formula, symmetry, case, functional, remark, result
GeGaSbSe, P3m1, -, rev-vdW-DF2, without LO-TO splitting, highest zone-center phonon 278 cm⁻¹
Pd3CuSn2, P4/mmm, -, r2SCAN-L, -, formation energy -0.26 eV per atom
TiTe3, P21/m, -, r2SCAN+D3(BJ), -, volume 27.0 Å³ per atom
Ta2CrIr, P4/mmm, -1.2% biaxial strain in the (001) plane, r2SCAN-L, -, "density of states within about 0.2 eV of the Fermi level 0.676 states/eV per atom; mean Fermi velocity 3.668 10⁵ m/s; energy relative to the unstrained cell 3.263 meV/atom; mean in-plane stress, positive in tension -2.475 GPa"
Sc2GaAlN4, I-4, -, MACE-MPA-0 (machine-learned potential), -, bulk modulus 138 GPa
Mg3PbSe4, I-42m, -, r2SCAN+D3(BJ), doubtful, electron effective mass 0.54 electron masses
Zn2CdHgS3Se, Pm, +1.2% biaxial strain in the (001) plane, HSE06 hybrid DFT, -, longest distance from Cd to its first shell of neighbours 2.574 Å; strain normal to the (001) plane -1.114 %
InBiO4, P2/c, "+3% biaxial strain in the (001) plane, other dimensions held", DFT (PBEsol), -, "energy relative to the unstrained cell 20.75 meV/atom; mean in-plane stress, positive in tension 7.866 GPa"
tetragonal PbTiO3, -, +4.5% biaxial strain in the (110) plane, DFT-LDA, -, theoretical smallest direct gap 2.067 eV
LuCuO2, R-3m, -, MS0, -, formation energy -2.49 eV per atom
Na3AuO, Pm-3m, -, MACE-MPA-0 (machine-learned potential), -, formation energy -0.88 eV per atom
Hf2O, P-3m1, -, r2SCAN meta-GGA, -, volume 15.3 Å³ per atom